Simulation summary

compound  system  functional  remark  result
cyclo-CH<sub>2</sub>CH<sub>2</sub>CH<sub>2</sub>CHCH adsorbed on the Ni/Si-terminated NiSi(111) surface  -  rev-vdW-DF2  this method missed its lab check  adsorption energy (negative if bound) -1.73 eV; formation energy (against CH4(g) and H2(g)) 3.08 eV
Cl<sub>2</sub> on clean α-Al<sub>2</sub>O<sub>3</sub>(0001)  coverage 0.73 × 10¹⁴ cm⁻², molecular state  r²SCAN+rVV10  not checked against measurements; at best metastable, as a reacted form is lower in r2SCAN+rVV10  adsorption energy (negative if bound) -0.67 eV
Co(CH<sub>2</sub>CHCH<sub>2</sub>)(CO)<sub>3</sub> adsorbed on (100)-oriented, Co/Si-terminated CoSi after prior adsorption of 3.8 CO per nm²  1.56 nm² surface supercell  optB88-vdW//rev-vdW-DF2  the same calculation in rev-vdW-DF2 missed its lab check on clean surfaces  adsorption energy (negative if bound) -2.17 eV
Cu(hfac)(vtms) adsorbed on Al-terminated θ-CuAl2(001)  hfac: hexafluoroacetylacetonate, vtms: vinyltrimethylsilane, SiC5H12  optB88-vdW//rev-vdW-DF2  the same calculation in rev-vdW-DF2 missed its lab check  adsorption energy (negative if bound) -3.68 eV; formation energy (against Cu(s), CH4(g), SiH4(g), H2O(g), HF(g) and H2(g)) 8.87 eV